Within HSE06 hybrid DFT, a (100) surface slab of As1 Cu1 Ga2 Te2 (roughly 10 angstroms thick, using the ordered phase's crystallographic axes, outermost arsenic atoms replaced by antimony) is found to have a calculated lowest direct band-gap energy E_dir of 0.377 eV.